| Compound | Space group | System | Theory | Density of states within about 0.2 eV of the Fermi level [states/eV per atom] |
|---|---|---|---|---|
| V3B4 | Immm | at 6 GPa | r2SCAN-L | 0.405 |